Simulation summary

RbSmO2 (R-3m, no. 166) by r2SCAN -> vibrational free energy F_vib at T = 50 K 42 meV per atom, vibrational free energy F_vib at T = 100 K 38 meV per atom, vibrational free energy F_vib at T = 200 K 22 meV per atom, vibrational free energy F_vib at T = 298 K -4 meV per atom, vibrational free energy F_vib at T = 600 K -123 meV per atom, vibrational free energy F_vib at T = 1000 K -340 meV per atom
CsVI3 (P6_3/mmc, no. 194) by r²SCAN+U+rVV10 -> vibrational free energy F_vib at T = 50 K 14 meV per atom, vibrational free energy F_vib at T = 100 K 4 meV per atom, vibrational free energy F_vib at T = 200 K -31 meV per atom, vibrational free energy F_vib at T = 298 K -79 meV per atom, vibrational free energy F_vib at T = 600 K -268 meV per atom, vibrational free energy F_vib at T = 1000 K -579 meV per atom